amorphous In-Ga-Zn oxide (In:Ga:Zn = 1:3:6), Zn atom (bonded to 4 O at 1.90 to 2.04 Å) (the lower in coupling of 2 such), defect-free, quenched sample 1 by r²SCAN (remark: such values missed their lab check; a learned potential made the glass) -> quadrupole coupling C_Q of ⁶⁷Zn 23.8 MHz, field-gradient asymmetry η 0.64
amorphous In-Ga-Zn oxide (In:Ga:Zn = 1:3:2), Zn atom (bonded to 4 O; 3.13 Å from the defect) at interstitial H (charge -1; as a hydroxyl; nearest metals Ga at 2.4 Å, Ga at 2.4 Å, In at 2.6 Å, In at 2.6 Å and Ga at 3.0 Å) by HSE06 on r2SCAN geometries (remark: such values missed their lab check; a learned potential made the glass; it may ionize in a larger cell; metals trap two of the electrons, and in HSE06 such forms are almost never as stable as charge +1) -> quadrupole coupling C_Q of ⁶⁷Zn -31.1 MHz
amorphous InGaZnO4 of low density (4.75 g/cm³), Zn atom (bonded to 4 O at 1.93 to 2.08 Å), defect-free, quenched sample 1 by r²SCAN (remark: such values missed their lab check; a learned potential made the glass) -> quadrupole coupling C_Q of ⁶⁷Zn 22.8 MHz, field-gradient asymmetry η 0.80
amorphous In-Ga-Zn-O (In:Ga:Zn = 1:1:2), Zn atom (bonded to 4 O at 1.92 to 2.00 Å), melt-quench model no. 5, without defects by r2SCAN with semicore states (remark: such values missed their lab check; a learned potential made the glass) -> quadrupole coupling C_Q of ⁶⁷Zn 24.3 MHz
amorphous InZnO_x (In/Zn = 1/2), Zn atom (bonded to 4 O; 3.37 Å from the defect) at an O vacancy (charge +2; the missing O was bonded to 2 In and 2 Zn; nearest metals In at 2.2 Å, Zn at 2.3 Å, Zn at 2.4 Å, In at 2.6 Å and Zn at 3.4 Å) by HSE06 on r2SCAN geometries (remark: such values missed their lab check; a learned potential made the glass; includes a lasting rearrangement of the glass) -> quadrupole coupling C_Q of ⁶⁷Zn -16.0 MHz
amorphous In-Ga-Zn-O (In:Ga:Zn = 2:3:1), Zn atom (bonded to 5 O at 1.97 to 2.22 Å), melt-quench model no. 1, without defects by LAK on r2SCAN geometries (remark: such values missed their lab check; a learned potential made the glass) -> quadrupole coupling C_Q of ⁶⁷Zn -17.8 MHz
amorphous GaZnO_x (Ga/Zn = 1/5), Zn atom (bonded to 4 O; 3.68 Å from the defect) at interstitial H (charge +1; as a hydroxyl; nearest metals Ga at 2.3 Å, Zn at 2.6 Å, Ga at 2.7 Å, Zn at 2.9 Å and Zn at 3.1 Å) by r²SCAN (remark: such values missed their lab check; a learned potential made the glass) -> quadrupole coupling C_Q of ⁶⁷Zn -25.9 MHz, field-gradient asymmetry η 0.41
amorphous InZnO_x (In/Zn = 1/1), Zn atom (bonded to 5 O; 3.99 Å from the defect) at an O vacancy holding one H (charge +1; as H on metal; the missing O was bonded to 3 In and 1 Zn; nearest metals Zn at 1.9 Å, In at 2.2 Å, In at 2.6 Å, In at 2.7 Å and Zn at 2.7 Å) by HSE06 on r2SCAN geometries (remark: such values missed their lab check; a learned potential made the glass) -> quadrupole coupling C_Q of ⁶⁷Zn 23.1 MHz
amorphous In-Ga-Zn-O (In:Ga:Zn = 3:2:1), Zn atom (bonded to 4 O at 1.95 to 2.12 Å), melt-quench model no. 1, without defects by r2SCAN with semicore states (remark: such values missed their lab check; a learned potential made the glass) -> quadrupole coupling C_Q of ⁶⁷Zn 20.5 MHz
amorphous In-Ga-Zn-O (In:Ga:Zn = 3:1:2), Zn atom (bonded to 4 O; 2.90 Å from the defect) at an O vacancy holding one H (charge +1; as H on metal; the missing O was bonded to 1 In, 1 Ga and 2 Zn; nearest metals Ga at 1.7 Å, In at 2.2 Å, Zn at 2.9 Å, Zn at 3.0 Å and Zn at 3.0 Å) by r²SCAN (remark: such values missed their lab check; a learned potential made the glass; includes a lasting rearrangement of the glass) -> quadrupole coupling C_Q of ⁶⁷Zn 14.7 MHz, field-gradient asymmetry η 0.74
amorphous In-Ga-Zn oxide (In:Ga:Zn = 5:1:3), Zn atom (bonded to 4 O; 3.74 Å from the defect) at an O vacancy holding two H (charge 0; as two H on metals; the missing O was bonded to 3 In and 1 Ga; nearest metals Ga at 1.9 Å, In at 2.3 Å, In at 2.3 Å, In at 2.4 Å and In at 3.5 Å) by HSE06 on r2SCAN geometries (remark: such values missed their lab check; a learned potential made the glass; the sign means little, as η is near 1) -> quadrupole coupling C_Q of ⁶⁷Zn 16.0 MHz
amorphous In-Ga-Zn-O (In:Ga:Zn = 1:2:1), Zn atom (bonded to 5 O at 1.97 to 2.33 Å), melt-quench model no. 3, without defects by r2SCAN with semicore states (remark: such values missed their lab check; a learned potential made the glass) -> quadrupole coupling C_Q of ⁶⁷Zn 24.3 MHz
amorphous In-Ga-Zn oxide (In:Ga:Zn = 2:1:1), Zn atom (bonded to 5 O; 3.52 Å from the defect) at an O vacancy holding one H (charge +1; as H on metal; the missing O was bonded to 3 In and 1 Zn; nearest metals Zn at 1.9 Å, In at 2.1 Å, In at 2.5 Å, In at 2.6 Å and Zn at 3.5 Å) by HSE06 on r2SCAN geometries (remark: such values missed their lab check; a learned potential made the glass; the sign means little, as η is near 1) -> quadrupole coupling C_Q of ⁶⁷Zn 8.0 MHz
amorphous In-Ga-Zn-O (In:Ga:Zn = 5:1:6), Zn atom (bonded to 4 O at 1.99 to 2.05 Å), melt-quench model no. 4, without defects by r²SCAN (remark: such values missed their lab check; a learned potential made the glass) -> quadrupole coupling C_Q of ⁶⁷Zn 15.7 MHz, field-gradient asymmetry η 0.48
amorphous In-Zn oxide (In:Zn = 1:3), Zn atom (bonded to 4 O at 1.90 to 2.20 Å), defect-free, quenched sample 1 by LAK on r2SCAN geometries (remark: such values missed their lab check; a learned potential made the glass) -> quadrupole coupling C_Q of ⁶⁷Zn 25.7 MHz
amorphous GaZnO_x (Ga/Zn = 1/1), Zn atom (bonded to 4 O; 3.37 Å from the defect) at interstitial H (charge +1; as a hydroxyl; nearest metals Ga at 2.2 Å, Zn at 2.4 Å, Zn at 2.5 Å, Zn at 2.6 Å and Ga at 2.7 Å) by LAK on r2SCAN geometries (remark: such values missed their lab check; a learned potential made the glass) -> quadrupole coupling C_Q of ⁶⁷Zn 30.6 MHz